Computed values

Cd8Se7Te in Pm, neutral Te-on-Se antisite (site 2 of 5), 32-atom cell, from the pure elements | DFT-PBEsol | formation energy: 0.42 eV
K$_2$NaCrH$_6$ in Fm$\bar{3}$m | DFT-PBEsol | net magnetic moment: 0.30 μB per atom